Computed values

According to r²SCAN, SrMg<sub>11</sub>Rh [C2/m, No. 12] has an orbital-resolved DOS at E<sub>F</sub> for Sr 4d (eV⁻¹ per Sr atom) of 1.48 and an orbital-resolved DOS at E<sub>F</sub> for Rh 4d (eV⁻¹ per Rh atom) of 0.58.
According to r2SCAN+rVV10, C<sub>22</sub>H<sub>16</sub>N<sub>2</sub>O<sub>8</sub> [P-1, No. 2] has an energy above the hull (EAH) of 208 meV per atom, an atomization energy per atom of 5.33 eV per atom and a ρ of 1.62 g/cm³.
At the r2SCAN+rVV10 level, Rb3Ag2SnCl9 [P-3m1] shows an ε<sub>2</sub>^inter(3 eV) of 1.5 and an ε<sub>2</sub>^inter(5 eV) of 1.4.
According to r²SCAN, Ba<sub>3</sub>Al<sub>2</sub>HfO<sub>8</sub> [P-3m1, No. 164] has an energy above the hull (EAH) of 50 meV per atom, an atomization energy per atom of 6.36 eV per atom, a ρ of 6.05 g/cm³ and a DFT+SOC formation energy of -3.329 eV per atom.